{"compound": "Ag7NiAl7HfTe16", "space_group": "P2", "method": "HSEsol", "energy of formation [eV/atom]": -0.43}